Simulation summary

Compound & Space group & System & Method & Remark & Result \\
\hline
orthorhombic TiV$_3$C & Pnma, #62 & - & DFT-r2SCAN & - & shear modulus 110 GPa; Young's modulus 279 GPa \\
orthorhombic Pd$_5$Ga$_3$ & Pbam, #55 & (201)-oriented surface & RPBE & on (201), next to Ga and Pd & barrier to splitting adsorbed O2 in RPBE 0.119 eV; energy of O2's fragments side by side in RPBE -2.32 eV; transition-state energy for splitting O2 in RPBE -0.54 eV \\
orthorhombic RbBiZnTe$_3$ & Cmcm, #63 & (010)-oriented surface & r2SCAN+rVV10 & - & ionization potential 3.55 eV \\
orthorhombic ZrMnSi & Pnma, #62 & (101)-oriented surface & DFT-r2SCAN & on (101), N next to Mn and Zr, H to Mn & barrier to splitting adsorbed NH3 in r2SCAN 0.85 eV; transition-state energy for splitting NH3 in r2SCAN -0.417 eV \\
orthorhombic GdMg$_2$Rh & Cmcm, #63 & (041)-oriented surface & DFT-r2SCAN & - & surface energy 1.03 J/m² \\
orthorhombic Y$_3$AlO$_6$ & Cmc2$_1$, #36 & - & DFT-HSE06 & - & computed band gap 6.10 eV \\
rock-salt YBi & Fm-3m & - & r2SCAN+rVV10 & - & volume 31.1 Å³ per atom \\
tetragonal ordered Fe$_3$Ge$_{0.5}$Si$_{0.5}$ & P4/mmm, #123 & (100)-oriented surface & DFT-r2SCAN & - & surface energy 1.82 J/m² \\